Computed values

crystal  symmetry  case  functional  avg. 1NN radial relaxation around the defect (+ outward, − inward) [angstrom]  largest displacement magnitude among host-lattice atoms [angstrom]
cubic InN  #216  neutral vacancy on the In sublattice (VIn), 32-site supercell  DFT-PBE  0.256  0.256
monoclinic Li3GaAl2O6  #12  neutral vacancy on the O sublattice (VO) (next to 1 Al, 2 Ga and 3 Li), 36-site supercell  DFT-PBEsol  0.022  0.178
orthorhombic MgZn5Se6  #25  neutral vacancy on the Zn sublattice (VZn) (site 2 of 3), 24-site supercell  DFT-r2SCAN  -0.097  0.175
trigonal Ge3As4  #159  neutral As antisite on the Ge site (AsGe) (site 2 of 2), 28-site supercell  DFT-PBEsol  0.071  0.360
beta-Si3N4  #176  neutral vacancy on the N sublattice (VN) (site 1 of 2), 28-site supercell  DFT-PBE  -0.100  0.202
rhombohedral CrCl3  -  neutral vacancy on the Cr sublattice (VCr), 32-site supercell  rVV10  0.064  0.181
hexagonal ZrTaNb2N4  #187  neutral Zr antisite on the Nb site (ZrNb), 32-site supercell  DFT-r2SCAN  0.038  0.042
orthorhombic GeSc2SeTe3  #44  neutral vacancy on the Te sublattice (VTe) (site 1 of 3), 35-site supercell  DFT-PBEsol  -0.599  2.025